Crystal, Symmetry, Case, Functional, Remark, Result
2H-MoSe2, P63/mmc, interstitial N, r2SCAN+rVV10 with HSE06 band edges, a lower state may be missing; such peaks were too low in GaN, emission peak if radiative (electron capture at charge 0) 0.59 eV
dissociative ionization of gaseous SiHFCl2 into SiHFCl + Cl⁺ + 2 e⁻ by electron impact, -, -, ωB97M-V//ωB97X-D3(BJ), not checked against measurements, thermochemical threshold energy at 0 K 17.92 eV
polar Pca2₁ phase of ZrO2 with 6.25 cat.% Y and compensating vacancies on 1.56% of O sites, -, "single-domain (111) epitaxial film at 0% in-plane biaxial strain, single Zr30Y2O63 SQS, 1 ∥ long axis, 3 ∥ polarization defined relative to the fluorite phase", r2SCAN+rVV10, not checked against measurements, "piezoelectric constant d33,f of a clamped film (along its normal) -1.83 pm/V"
wurtzite gallium nitride, P6_3mc, "As_N-Ga_i associate, charge +3, atom: Ga with 3 N at 1.96 to 1.98 Å, 6 Ga at 2.45 to 2.62 Å and 1 As at 2.46 Å, part of the defect", r²SCAN, -, Bader charge of Ga (ground state) 1.40 e; change in the Bader charge of Ga (from the perfect crystal) -0.21 e
*CH3CHNCH3 → *CH3CNCH3 + *H on the Al/Sc-terminated Al3Sc(111) facet, -, -, optB88-vdW//rev-vdW-DF2, the same calculation in rev-vdW-DF2 missed its lab check, activation barrier from the adsorbed reactant 0.52 eV; energy of the transition state relative to the gas-phase reactant -1.30 eV
β-Si3N4, P63/m, "B on Si's site next to C on N's site, in its lowest form at each charge", DD-r2SCAN, not checked against measurements, "relaxation volume (charge -1, Fermi level at the valence band top) -2.8 Å³; relaxation volume (charge -1, Fermi level at the conduction band bottom) -5.0 Å³"
diamond (carbon), -, point defect Mn_i, HSE06, a lower state may be missing; this method missed its lab check on levels, emission width at 300 K (hole capture at charge -1) 0.35 eV
"4H-SiC(0001), with one OH on each top Si atom", -, "reaction O-H* + MoCl5 → O-MoCl4* + HCl, 0.98 nm² cell, gas at 10 Pa", transition-state theory on optB88-vdW//r2SCAN+rVV10, r2SCAN+rVV10 missed its lab check on sticking probabilities; a higher saddle may lie on the way; on the hexagonally stacked one of this polytype's two terraces, Arrhenius activation energy of the reaction from the adsorbed state (250 °C) 0.59 eV; log10 of the rate constant of the reaction from the adsorbed state in s⁻¹ (250 °C) 4.8; log10 of the reverse rate constant in s⁻¹ (250 °C) 3.9; log10 of the reaction probability per collision (250 °C) -7.3